Simulation summary

1. HfTi3Zr8N4 (space group C2/m): optB88-vdW (remark: doubtful: it includes the strain energy of another functional's geometry) energy of mixing ΔE_mix (reference states: HfZr₂N and TiZr₂N, both in space group Immm) 7.718 meV/atom